Computed values

Task: estimate the DFT (r2SCAN) result for rhombohedral Rb3AuO [No. 167].
Answer: formation energy -0.75 eV per atom

Task: estimate the DFT-PBE result for trigonal CaCd2P2 [No. 164].
Answer: formation energy -0.60 eV per atom

Task: estimate the DFT (r2SCAN) result for rhombohedral GdTa3C4 [No. 166].
Answer: formation energy -0.62 eV per atom

Q: What does r2SCAN+rVV10 give for PtSnI6 [P42/mcm]?
A: The formation energy is -0.08 eV per atom.

Task: estimate the DFT (r2SCAN) result for hexagonal HfOsP [No. 189].
Answer: formation energy -0.95 eV per atom

Task: estimate the DFT-PBE result for cubic ZrNbV4 [No. 216].
Answer: formation energy 0.01 eV per atom

Q: What does DFT (r2SCAN) give for Ca2Ni5Zn5 [Cmmm]?
A: The formation energy is -0.27 eV per atom.

Q: What does DFT (r2SCAN) give for orthorhombic EuRhIn [No. 62]?
A: The formation energy is -0.65 eV per atom.

Q: What does DFT (r2SCAN) give for LuWO4 [P-1]?
A: The formation energy is -2.90 eV per atom.

Q: What does DFT (r2SCAN) give for MnPtIn [P63/mmc]?
A: The formation energy is -0.49 eV per atom.

Q: What does r2SCAN+rVV10 give for monoclinic Si2H6ClF [No. 7]?
A: The formation energy is -0.60 eV per atom.

Task: estimate the DFT-PBE result for cubic BaC2 [No. 205].
Answer: formation energy 0.07 eV per atom
In experiments on BaC2 (I4/mmm), the formation enthalpy is -74.057 kJ/mol, or -0.25585 eV/atom (298 K).